When the reaction Si-O + H2O → Si-OH + H-O of one molecule with one Si-O bond in Hf2Si2O5N2 (amorphous) (one typical site, d(Si–O) = 1.7 Å, attacked Si bound to 3 O + 1 N, leaving O to 2 Si + 1 Hf, ∠(attacked–leaving–neighbor) = 121°, 127°) is calculated with rev-vdW-DF2 on r²SCAN+rVV10 geometries (remark: the same calculation in r2SCAN+rVV10 missed its lab check on reaction energies; a learned potential made the glass; other bonds change too; the search is unsure in glasses with a metal), the Δ_rE relative to the infinitely separated molecule and glass, negative if exoergic is 0.60 eV.

When a nitrogen self-interstitial (N_i) in c-boron nitride (most favourable atomic arrangement for each defect charge) is calculated with HSE (remark: not checked against measurements), the formation energy relative to the unstrained crystal at -1.5% hydrostatic volume strain, defect charge 0 is 402 meV, the formation energy relative to the unstrained crystal at +1.5% hydrostatic volume strain, defect charge 0 is -391 meV, the ΔE_f at -2% biaxial strain in the (001) plane, lowest-energy defect orientation, q = 0 is 289 meV, the ΔE_f at +2% biaxial strain in the (001) plane, lowest-energy defect orientation, q = 0 is -1219 meV, the E_form(ε = -1%) − E_form(ε = 0), uniaxial σ ∥ [110], q = 0, lowest-energy orientation is 73 meV and the E_form(ε = +1%) − E_form(ε = 0), uniaxial σ ∥ [110], q = 0, lowest-energy orientation is -315 meV.

We ran r²SCAN+rVV10//rev-vdW-DF2 on atomic Ru adlayer on Al-terminated RuAl(100) (surface cell area 1.07 nm²) (remark: not checked against measurements; at best metastable in rev-vdW-DF2; may include the slab's own magnetism) and found that its ΔE_f per adsorbate at 22.3 nm^-2 vs. Ru(s), mean is 0.55 eV.

We ran r²SCAN+rVV10//rev-vdW-DF2 on the H-transfer step from adsorbed CHC(O)CHO to the Cu(111) surface, CHC(O)CHO* → CHC(O)CO* + H* (remark: the same calculation in rev-vdW-DF2 missed its lab check) and found that its activation energy (E_a) relative to the adsorbed reactant state is 1.05 eV.

When the reaction AlF2* → AlF* + F* on Rh(111) is calculated with harmonic transition-state theory on optB88-vdW//rev-vdW-DF2 (remark: the same calculation in rev-vdW-DF2 missed its lab check on barriers), the decadic logarithm of the forward rate coefficient in s⁻¹ at 200 °C is -0.5, the decadic logarithm of the forward rate coefficient in s⁻¹ at 300 °C is 1.8, the decadic logarithm of the forward rate coefficient in s⁻¹ at 400 °C is 3.4 and the log10 of the reverse reaction rate per site in s⁻¹ at unit coverages and 300 °C is 11.5.

When an O atom (bonded to 2 In and 2 Zn; 3.97 Å from the defect) at interstitial H (charge -1; as a hydroxyl; nearest metals Zn at 2.4 Å, In at 2.6 Å, Zn at 2.6 Å, In at 2.7 Å and Zn at 2.9 Å) in a-InGaZnO (In:Ga:Zn = 5:1:3) is calculated with r²SCAN (remark: not checked against measurements; a learned potential made the glass; it may ionize in a larger cell; metals trap two of the electrons, and in HSE06 such forms are almost never as stable as charge +1; includes a lasting rearrangement of the glass; without the cell's charged background, about 0.2 eV higher per unit of positive charge; with the core hole its sign may differ), the initial-state O 1s core-level binding energy shift relative to the O average in the defect-free film is -0.09 eV and the initial-state contribution to the O 1s binding energy shift, referenced to the same atom with no defect present is -0.35 eV.

We ran r²SCAN on an O atom (bonded to 1 In and 2 Ga; 2.64 Å from the defect) at interstitial H (charge -1; as H on metal; nearest metals Ga at 1.7 Å, In at 2.3 Å, Ga at 2.5 Å, In at 2.8 Å and In at 3.1 Å) in amorphous oxide of In and Ga in the atomic ratio 1:5 (remark: such values missed their lab check; a learned potential made the glass; usually not the lowest form at this charge) and found that its C_Q (e²qQ/h) of ¹⁷O is 4.07 MHz and its η (EFG) is 0.42.

We ran DD-RSH-CAM on lithium replacing silicon (Li_Si) in 3C-silicon carbide (space group F-43m) and found that its ZPL for capture of a valence-band hole (initial charge state -1) is 1.41 eV, its lattice relaxation energy for hole capture by the -1 charge state is 0.36 eV, its ⟨ħω⟩ (h⁺ capture, initial q = -1) is 74 meV, its lower limit of the Huang-Rhys parameter for hole capture at q = -1 is 4.9, its classical barrier ΔE_b for non-radiative hole capture in the -1 charge state is 0.76 eV and its emission peak energy for radiative hole capture in charge state -1 is 1.05 eV.